Simulation summary

| compound | space group | system | theory | remark | net moment [μB per atom] |
|---|---|---|---|---|---|
| Cs2MnCl6 | Fm-3m | (110) facet, 3.6 Å thick layer | r2SCAN | - | 0.3 |
| TiNbCo4Al2 | P4/mmm | - | AM05 | - | 0.3 |
| KLi2NiO2 | I4/mmm | - | LDA+U | - | 0.2 |
| CoNi5 | P-6m2 | (11-20) facet, 6.1 Å thick layer | r2SCAN | - | 1.0 |
| FePd3Cu | Cmcm | (100) facet, 5.8 Å thick layer | PBEsol | - | 0.9 |
| Pd5Ni | P4/mmm | (110) facet, 3.8 Å thick layer | LDA | - | 0.3 |
| NaNpCO5 | Pmn21 | - | BEEF-vdW | - | 0.2 |
| MoCo5Pt6 | Immm | (001) facet, 5.7 Å thick layer | PBEsol | - | 0.8 |
| Sc6IrCo5 | Cmmm | (010) facet, 19.7 Å thick layer | PBEsol | - | 0.0 |
| Fe2IrRh6 | C2/m | (001) facet, 19.3 Å thick layer | LDA | - | 0.6 |
| Ni5Au4 | I4/mmm | - | BEEF-vdW | - | 0.2 |
| Ru3CoAl4 | - | (100) film, about 8 Å thick ({110} on the underlying cubic axes), with Cu for the outermost Al | r2SCAN | doubtful | 0.4 |